Crystal & Space group & Case & Method & Remark & Mean atomic volume [Å³/atom] \\
\hline
Rb$_{2}$PdF$_{5}$ & P4/mmm, tetragonal & under 5 GPa pressure & HSE12s & - & 16.7 \\
KCl2 & I4/mmm & - & rev-vdW-DF2 & - & 30.8 \\
LiPbIrH$_{6}$ & F-43m, cubic & - & r2SCAN+rVV10 & - & 10.6 \\
K2LiP & R3m & - & PET-OMat-S (machine-learned potential) & doubtful: it relaxed to a cell whose proportions differ from the given one's by over 8% & 31.1 \\
ZrAlGa$_{2}$ & P4/mmm, tetragonal & - & HSE & - & 17.1 \\
CaMgRh$_{2}$O$_{2}$ & Fmmm, orthorhombic & - & HSE & - & 14.3 \\
MoCdInF$_{6}$ & P312, trigonal & - & HSE & - & 19.0 \\
HfTiS$_{2}$Se$_{2}$ & P2/m, monoclinic & - & HSE06+D3(BJ) & - & 20.9 \\
RbGaCl$_{3}$ & C2/m, monoclinic & - & GGA-PBEsol & - & 31.9 \\
Cd2Sn3O8 & C2/m & at 6 GPa & HSE & - & 13.0 \\
K2InBr5 & C2 & - & HSE & - & 41.7 \\
Cu$_{2}$Si & Immm, orthorhombic & - & GGA-PBEsol & - & 11.9 \\
Ti$_{2}$TaB$_{6}$ & P6/mmm, hexagonal & - & r2SCAN-L & - & 8.7 \\
Na$_{2}$MgSiSe$_{4}$ & I-42m, tetragonal & - & r²SCAN & - & 23.4 \\
Mn$_{3}$Pb & P4mm, tetragonal & - & GGA-PBEsol & - & 14.7 \\
Cs$_{2}$SrSn$_{2}$Se$_{3}$S & Cm, monoclinic & - & r²SCAN & - & 34.8 \\
HfV2CN2 & I4mm & - & HSE & - & 9.9 \\
MgTi$_{2}$Rh$_{3}$ & P4/mmm, tetragonal & - & r²SCAN & - & 14.8 \\
Pb$_{3}$CdSTe$_{3}$ & R3m, rhombohedral & - & GGA-PBEsol & - & 29.7 \\
Li$_{2}$CdF$_{6}$ & Fm-3m, cubic & - & PET-MAD-S 1.6 (machine-learned potential) & - & 13.1 \\
AgCuGa$_{2}$O$_{4}$ & P-6m2, hexagonal & - & GGA-PBEsol & - & 11.4 \\
Ta$_{2}$PdSi$_{2}$ & Immm, orthorhombic & - & DFT-LDA & - & 14.7 \\
TaNbSi2C4 & P3m1 & -4.5% biaxial strain in the (10-10) plane & GGA-PBEsol & - & 11.4 \\
CdZnSe$_{2}$ & R3m, rhombohedral & -1% (0001) biaxial strain & Stillinger-Weber (force field) & - & 24.8 \\